First-principles data

According to r2SCAN, TiRu₂ [P2₁/m, No. 11] has a density of 9.78 g/cm³, an energy above competing phases of 35 meV/atom, a cohesive energy of 6.28 eV/atom and a states at Fermi level of 0.45 per eV per atom.
At the r²SCAN+rVV10 level, AuCrSnTe₅ [P2/m, No. 10] shows a density of 7.23 g/cm³, an energy above competing phases of 19 meV/atom, a cohesive energy of 3.18 eV/atom and a states at Fermi level of 0.15 per eV per atom.
At the r2SCAN level, Nb₂Fe [P4₂/mnm, No. 136] shows a density of 8.37 g/cm³, a cohesive energy of 5.83 eV/atom and a states at Fermi level of 0.974 per eV per atom.
According to r²SCAN+rVV10, SnGeSiS₆ [P2₁/c, No. 14] has a density of 3.25 g/cm³, an energy above competing phases of 15 meV/atom and a cohesive energy of 3.97 eV/atom.
At the r²SCAN+rVV10 level, HgCdTeSe [Pmm2, No. 25] shows a density of 6.82 g/cm³ and a cohesive energy of 2.21 eV/atom.
At the r2SCAN level, Sc3MgSi [Cmcm] shows a density of 2.83 g/cm³, an energy above competing phases of 155 meV/atom, a cohesive energy of 3.99 eV/atom and a states at Fermi level of 0.80 per eV per atom.
At the r2SCAN level, Hf₃O₄H₄ [I4/mmm, No. 139] shows a density of 10.58 g/cm³, an energy above competing phases of 171 meV/atom and a cohesive energy of 5.67 eV/atom.
At the r2SCAN level, YCoSn [P4/nmm, No. 129] shows a density of 6.75 g/cm³, an energy above competing phases of 45 meV/atom, a cohesive energy of 4.56 eV/atom and a states at Fermi level of 0.34 per eV per atom.